Simulation summary

Calculations on (Se4)(SO3F)2 (space group C2/m) with G0W0@r2SCAN, before the exciton yield a calculated band gap by G0W0, before the exciton of 2.59 eV.

Calculations on YSbO₄ (space group No. 15) with G0W0@r2SCAN, before the exciton yield a calculated band gap by G0W0, before the exciton of 4.69 eV.

Calculations on LiTiO(PO4) (space group Pnma) with G0W0@r2SCAN, before the exciton yield a calculated band gap by G0W0, before the exciton of 6.10 eV.

With G0W0@r2SCAN, before the exciton, we obtain for MgWO4 (space group C2/m) a calculated band gap by G0W0, before the exciton of 4.88 eV.

Calculations on Si₃O₆S (space group No. 35) with G0W0@r2SCAN, before the exciton yield a calculated band gap by G0W0, before the exciton of 3.78 eV.

With G0W0@r2SCAN, before the exciton, we obtain for Al₂ZnMgSb₂Te₂ (space group No. 31) a calculated band gap by G0W0, before the exciton of 2.37 eV.

With G0W0@r2SCAN, before the exciton, we obtain for NbTa₃Tl₂O₁₁ (space group No. 20) a calculated band gap by G0W0, before the exciton of 3.07 eV.

With G0W0@r2SCAN, before the exciton, we obtain for Ga2AlP3 (space group P3m1) a calculated band gap by G0W0, before the exciton of 2.49 eV.